L12 ZrIr3 (Pm-3m) | DFT-PBEsol (remark: without LO-TO splitting) | ω_max(Γ): 213 cm⁻¹
4H-SiC (P63mc), +1.6% biaxial strain in the (11-20) plane | GW (G0W0 from PBE) | computed minimum vertical band gap: 4.108 eV; vs lab value: unstrained SiC (3C, F-43m): smallest direct gap = 6.0 eV (298 K)